Formula  Space group  Case  lab value  Method  Remark  Result
tetragonal strontium molybdate(VI)  -  (001)-plane biaxial strain: +0.75%  unstrained SrMoO4 (I41/a): static permittivity 9.49 (ceramic, microwave frequency)  PBEsol  -  static dielectric constant 10.1
Mg4SnGeO8  F-43m  -  -  MS1  -  volume 10.8 Å³/atom
InPbSb2  R-3m  -  -  OFR2  -  density of states within about 0.2 eV of the Fermi level 0.569 states/eV per atom; mean Fermi velocity 8.767 10⁵ m/s
Ir2SnPb3  Pn-3m  [001]–[110] shear strain: +4.5%  -  GAM  -  shear stress 0.888 GPa
calcium zirconium hexafluoride  C2/m  -  -  r2SCAN  -  calculated smallest direct gap 7.701 eV
Ag2Ga2STe3  C2  under an applied pressure of 1.5 GPa  -  HISS+SOC  -  calculated band gap 1.77 eV
YMn2Si2  Fmmm  -  -  AM05  -  net magnetic moment 0.73 μB/atom
FeGeO3  Pmma  -  -  r2SCAN+rVV10  doubtful: two programs disagree under rVV10  density 5.089 g/cm³; lattice constant a 7.587 Å; lattice constant c 4.997 Å
τ-manganese aluminum  P4/mmm  -  -  BEEF-vdW  -  volume 13.2 Å³/atom
RuNiAgAl2  I4mm  -  -  r2SCAN  -  lattice constant a 2.985 Å; lattice constant c 15.25 Å; density 7.861 g/cm³; mean distance to the nearest neighbour 2.542 Å; shortest distance from Ru to its first shell of neighbours 2.512 Å; longest distance from Ru to its first shell of neighbours 3.118 Å
Al4P3As  Amm2  -  -  GFN1-xTB (tight binding)  without LO-TO splitting  highest zone-center phonon frequency 385 cm-1
ZrNi3Si2  P6/mmm  -  -  PBEsol  -  lowest optical phonon at the zone centre (negative if imaginary) 58.43 cm⁻¹
Ru2PdSi2  P4/mbm  -  -  HSE06  -  volume 13.1 Å³/atom
tetragonal barium dioxide  -  +0.75% uniaxial deformation along [110]  -  HSE06  -  calculated smallest direct gap 3.776 eV; energy relative to the unstrained cell 0.212 meV/atom; uniaxial stress, positive in tension 0.860 GPa
Sr2CaSnTe2Se2  P2/m  -  -  r2SCAN  -  lattice constant a 7.792 Å; lattice constant b 4.500 Å; lattice constant c 7.824 Å; density 4.800 g/cm³; mean distance to the nearest neighbour 3.155 Å; β of the conventional cell 109.6 °
MgAu5As  P4/mmm  -  -  r2SCAN  doubtful  density of states within about 0.2 eV of the Fermi level 0.298 states/eV per atom
CaTiAu2Ge  I-4m2  -  -  HSE06  -  lowest optical phonon at the zone centre (negative if imaginary) 62.19 cm⁻¹
MgHf2C  P6_3/mmc  -  -  PBEsol  -  elastic constant C33 181.2 GPa; elastic constant C44 12.59 GPa; Poisson's ratio (Hill average) 0.330
Li5HF4  R-3m  (0001)-plane biaxial strain: +1%  -  r2SCAN  -  static dielectric constant 9.6
Ga3AlAs3N  R3m  -  -  PET-MAD-S 1.6 (machine-learned potential)  -  formation energy -0.34 eV/atom
HfRhNiCu  Pmmm  -  -  HSE06  -  lowest optical phonon at the zone centre (negative if imaginary) 124.3 cm⁻¹
Pb6HgSTe6  R3m  -  -  HISS+SOC  doubtful: this method may have relaxed the cell to another structure than the given one  calculated smallest direct gap 0.801 eV
BeMg2Zn2Te5  R3m  -  -  PBEsol  -  volume 28.7 Å³/atom
Mg2PAs3  Cmc2_1  -  -  MS-PBEl  -  formation energy -0.26 eV/atom